Calculated properties

Within rev-vdW-DF2, CH$_2$CCC* on Ru(10$\bar{1}$5) is found to have a net atoms-in-molecules (AIM) charge of the adsorbate of -0.92 e, an adsorbate-induced work function change, one adsorbate per 1.35 nm² of -0.11 eV and a highest-frequency harmonic mode of the adsorbate of 3116 1/cm.